When Ru4Ge3Pb (R3) is calculated with DFT-r2SCAN (remark: doubtful: so small a gap may close between the k-points), the computed band gap is 0.05 eV.
We ran DFT-r2SCAN on AlAs2Sb (P3m1) (remark: doubtful) and found that its density of states within about 0.2 eV of the Fermi level is 0.135 states/eV per atom.